First-principles data

| compound | space group | system | method | remark | result | lab value |
|---|---|---|---|---|---|---|
| (010)-oriented HgAg2GeS3Se surface | Cm, #8 | 4.0-Å-thick slab | HISS+SOC | - | computed minimum direct band gap 3.316 eV | - |
| Fe4Co2Pt5Ni5 | Amm2 | Ag substituting for Pt (next to 2 Co, 4 Fe, 2 Ni and 4 Pt), 1 in 10 | r2SCAN meta-GGA | - | energy of substitution 1.32 eV | - |
| RhRu | P-3m1, #164 | Pt substitutional on Rh (next to 12 Rh), x_Pt = 6.25% | DFT (PBEsol) | - | mean density of states in a window of roughly ±0.4 eV centred on EF 1.175 states/eV per atom | - |
| (001)-oriented Li2O surface | Pnma, #62 | 5.8-Å-thick slab | WC | - | computed minimum direct band gap 2.474 eV | - |
| (110)-oriented ZnNi2Mn surface | Fm-3m, #225 | 4.0-Å-thick slab | r2SCAN meta-GGA | - | surface formation energy 1.84 J m⁻² | - |
| HgCd2Te3 | Pmn2_1, #31 | - | Stillinger-Weber (force field) | - | average volume per atom 33.9 Å³/atom | - |
| CoMo15 | Pm-3m, #221 | neutral Mo monovacancy (site 1 of 4), 32-site supercell, μ_Mo at the Mo-rich limit | r2SCAN meta-GGA | - | energy of formation 3.07 eV | - |
| Ti5Rh4Pd | P4/mmm | - | DFT (PBEsol) | - | single-crystal elastic constant C33 260.5 GPa; single-crystal elastic constant C44 56.48 GPa; Poisson's ratio (Voigt–Reuss–Hill average) 0.381; longitudinal sound velocity vl (polycrystalline) 5.576 km/s; isotropic aggregate VS 2.445 km/s; θD from elastic constants 336.4 K | - |
| chalcopyrite AgAlSe2 | I-42d | Co substituting for Al, 10% Co | DFT (PBEsol) | doubtful: the moment doesn't fit the electron count, so bands are partly filled on this k-mesh | computed max. energy gap near EF 0.363 eV; computed energy gap between occupied and unoccupied states 0.000 eV | undoped AgAlSe2 (chalcopyrite, I-42d): band gap = 2.55 eV |
| (110)-oriented AlCu2Y3 surface | P4/mmm, #123 | 4.9-Å-thick slab | DFT (PBEsol) | - | workfunction 3.23 eV | - |
| Ca5Ge3O11 | P-1, #2 | S substitutional on O (site 4 of 11), 1/22 substitution | PBE0 | - | computed max. energy gap near EF 5.768 eV; computed energy gap between occupied and unoccupied states 5.768 eV | - |
| ZnGe2O5 | C2/c, #15 | - | DFT (PBEsol) | - | average volume per atom 11.4 Å³/atom | - |